Simulation summary

- SiC (silicon carbide) (space group F-43m), As_Si substitutional defect at a 90° Shockley partial with C core, Burgers vector 1/6⟨112⟩, line along ⟨110⟩, glide plane (111), core structure: glide set, with the double-period reconstruction, one defect per 12.3 Å of line: HSE06 on r²SCAN geometries (remark: the same calculation in r2SCAN missed its lab check in Si) defect–dislocation binding energy at EF = EV + 0.55 eV, positive for attraction 0.25 eV, defect–dislocation binding energy at EF = EV + 2.23 eV, positive for attraction 0.25 eV
- Si (space group Fd-3m), Hf on Si's site at the perfect 60° dislocation, Burgers vector 1/2⟨110⟩, line along ⟨110⟩, glide plane (111), core structure: glide set, with a 5/7 ring and its core atoms paired along the line, one defect per 15.4 Å of line: r2SCAN (remark: this method missed its lab check) defect–dislocation binding energy at EF = EV + 0.21 eV, positive for attraction 1.51 eV, defect–dislocation binding energy at EF = EV + 0.34 eV, positive for attraction 1.51 eV
- GaAs (gallium arsenide) (space group F-43m), Ge_Ga substitutional defect in the Ga core of a 60° full dislocation, Burgers vector 1/2⟨110⟩, line along ⟨110⟩, glide plane (111), core structure: glide set, with a 5/7 ring and a single period, one defect per 16.0 Å of line: r2SCAN (remark: this method missed its lab check in Si; includes the potential of a charged line, which depends on the cell) defect–dislocation binding energy at EF = EV + 0.16 eV, positive for attraction 0.28 eV, defect–dislocation binding energy at EF = EV + 0.72 eV, positive for attraction 1.18 eV